r²SCAN run on lead zirconate titanate 50/50 (Pb2ZrTiO6) [No. 160], +0.5% biaxial strain in the (0001) plane finished: strain normal to the (0001) plane = -0.342 %
GGA-PBE run on ZnNb2Se6 [P42/mnm] finished: density = 5.600 g/cm³, mean distance to the nearest neighbour = 2.560 Å, lattice constant a = 6.214 Å, lattice constant c = 11.13 Å, mean distance from the Zn site to its 6 nearest neighbours = 2.611 Å
GGA-PBE run on SnPbSi2Ge4 [No. 82], -1% biaxial strain in the (001) plane finished: volume = 26 Å³/atom
GGA-PBE run on Cu4In3Sn [No. 25], -1% uniaxial strain along [100] finished: lattice constant a = 3.521 Å, lattice constant b = 4.169 Å, lattice constant c = 9.980 Å, density = 8.131 g/cm³, mean distance to the nearest neighbour = 2.663 Å, shortest distance from Sn to its first shell of neighbours = 2.768 Å
GGA-PBEsol run on InAlBN3 [P3m1] finished: mean electron effective mass = 0.26 m_e
SevenNet-l3i5 (machine-learned potential) run on AuNi3Sn4 [No. 10] finished: lowest optical phonon at the zone centre (negative if imaginary) = 37.61 cm⁻¹
r²SCAN run on SnGe2Si3N8 [No. 6], at 10 GPa finished: longest distance from Si to its first shell of neighbours = 1.780 Å, change in volume = -5.661 %
MACE-MPA-0+D3(BJ) (machine-learned potential) run on In2Al2PSb3 [No. 25] (remark: without LO-TO splitting) finished: highest zone-center phonon frequency = 396 cm-1
GGA-PBEsol run on nickelous oxide (NiO) [No. 225], -1% biaxial strain in the (001) plane (remark: not the ground state) finished: density = 7.201 g/cm³, mean distance to the nearest neighbour = 2.035 Å, shortest distance from Ni to its first shell of neighbours = 2.035 Å, longest distance from Ni to its first shell of neighbours = 2.080 Å, strain normal to the (001) plane = 1.215 %; vs lab value: unstrained NiO (bunsenite, Fm-3m): density 6.809 g/cm³ (X-ray)
EAM (force field) run on TaW6Mo [No. 10], +2% biaxial strain in the (001) plane finished: energy relative to the unstrained cell = 19.75 meV/atom, mean in-plane stress, positive in tension = 9.588 GPa
LDA run on zinc-blende gallium mononitride [No. 216], -1.2% biaxial strain in the (110) plane finished: calculated band gap = 1.8 eV; vs lab value: unstrained GaN (cubic, F-43m): band gap 3.23 eV (300 K)
PET-OMat-S (machine-learned potential) run on TiMo2Ni9 [No. 160] finished: lowest optical phonon at the zone centre (negative if imaginary) = 110.7 cm⁻¹
GGA-PBE run on Hf2ZrSiO8 [No. 3], on the lattice of Hf2ZrTiO8 (remark: doubtful) finished: hole mass (harmonic mean over directions) = 4.078 m_e
PET-OMat-S (machine-learned potential) run on MoCrGe2S2 [P2/m], -1.5% biaxial strain in the (001) plane finished: volume = 17 Å³/atom
MACE-MPA-0 (machine-learned potential) run on TaNb3P4 [No. 25], -1.2% biaxial strain in the (010) plane finished: energy relative to the unstrained cell = 5.415 meV/atom, mean in-plane stress, positive in tension = -4.768 GPa
GGA-PBE run on Rb2MoCl6 [No. 225] finished: density of states within about 0.2 eV of the Fermi level = 0.690 states/eV per atom, spin polarisation near the Fermi level = 100 %, largest spin moment on one atom = 1.609 μB